First-principles data

Task: estimate the DFT (PBEsol) result for BaPdO3 (P63mc).
Answer: effective mass of electrons 1.50 m_0

Q: What does SCAN0 give for GaYSe3 (R3m, no. 160) (on the lattice of YInSe3)?
A: The computed direct gap Eg,dir is 1.655 eV.

Task: estimate the hybrid DFT (HSE06) result for CoAg2SiO4 (I-42m, no. 121).
Answer: max. atomic spin moment ms 2.629 μ_B

Q: What does DFT (PBEsol) give for AlB2P3 (P3m1) (-1.5% uniaxial strain along [0001]) (remark: without LO-TO splitting)?
A: The maximum zone-center phonon frequency (no LO-TO splitting) is 770 cm^-1.